Computed values

| Formula | Symmetry | Theory | Electric field gradient (EFG) Vzz at cesium nuclei [×10²¹ V/m²] | Quadrupole asymmetry parameter for cesium | Modulus of the cesium nuclear quadrupole coupling e²Qq/h [MHz] | Highest ν_NQR(Cs) [MHz] | Electric field gradient (EFG) Vzz at barium nuclei [×10²¹ V/m²] | Quadrupole asymmetry parameter for barium |
|---|---|---|---|---|---|---|---|---|
| HgBaCsBr5 | C2/c | r2SCAN+rVV10 | 5.48 | 0.65 | 0.455 | 0.093 | -11.1 | 0.22 |